At the r2SCAN level, intermetallic MoNi$_{4}$Pt$_{3}$ (space group No. 139) shows a largest spin magnetic moment in an atom-centered sphere of 0.34 Bohr magnetons, a splitting between spin-up and spin-down bands averaged over the top 1 eV of filled states of 0.054 eV, an average spin splitting within 1 eV above the conduction band minimum of 0.076 eV and a stabilization energy of the best altermagnetic state over the best competing magnetic state of 0.2 meV per magnetic atom.

According to r2SCAN+U+rVV10, MnSn$_{2}$B$_{2}$O$_{6}$ (space group No. 12) has a largest spin magnetic moment in an atom-centered sphere of 4.25 Bohr magnetons.